Calculated properties

When Cu6Sb [P4/mmm] is calculated with PBEsol, the electron-phonon resistivity at 300 K is 7 micro-ohm cm.
When FeB-type PtY is calculated with PBEsol, the electron-phonon resistivity at 300 K is 21 micro-ohm cm.
When Sn2InY [No. 123] is calculated with r2SCAN, the electron-phonon resistivity at 300 K is 15 micro-ohm cm.
When MgScH4 [No. 123] is calculated with PBEsol, the electron-phonon resistivity at 300 K is 16 micro-ohm cm.
When Re2Ca3N6 [No. 139] is calculated with r2SCAN, the electron-phonon resistivity at 300 K is 81 micro-ohm cm.
When ZrScN2 [No. 123] is calculated with PBEsol, the electron-phonon resistivity at 300 K is 10 micro-ohm cm.
We ran PBEsol on Cu2La2I [No. 187] and found that its electron-phonon resistivity at 300 K is 81 micro-ohm cm.
When LaNaGe4 [No. 164] is calculated with PBEsol, the electron-phonon resistivity at 300 K is 54 micro-ohm cm.
When Ti3NH4 [No. 166] is calculated with r2SCAN, the electron-phonon resistivity at 300 K is 18 micro-ohm cm.
When IrRh2Ta [No. 123] is calculated with PBEsol, the electron-phonon resistivity at 300 K is 8 micro-ohm cm.
When Sn3Ra [No. 194] is calculated with r2SCAN, the electron-phonon resistivity at 300 K is 52 micro-ohm cm.
We ran r2SCAN on Sc2H2O [No. 164] and found that its electron-phonon resistivity at 300 K is 13 micro-ohm cm.
We ran r2SCAN on Os2HfAl [Fm-3m] and found that its electron-phonon resistivity at 300 K is 19 micro-ohm cm.
When RhSrSi [No. 129] is calculated with r2SCAN, the electron-phonon resistivity at 300 K is 20 micro-ohm cm.
When LuScIr2 [Fm-3m] is calculated with r2SCAN, the electron-phonon resistivity at 300 K is 4 micro-ohm cm.
We ran r2SCAN on Rh2CaP2 [No. 139] and found that its electron-phonon resistivity at 300 K is 63 micro-ohm cm.